Computed values

Task: estimate the r²SCAN+U+rVV10 result for tetragonal Cs2MnBr5 (space group #107).
Answer: largest atom-resolved magnetic moment 3.98 Bohr magnetons, μ_0M_s 0.16 T and energy change from FM to the most stable non-FM ordering 13 meV per magnetic atom

Q: What does r2SCAN give for Y2CuMnO6 (space group P21/c)?
A: The largest atom-resolved magnetic moment is 2.48 Bohr magnetons, the μ_0M_s is 0.21 T and the energy change from FM to the most stable non-FM ordering is -8 meV per magnetic atom.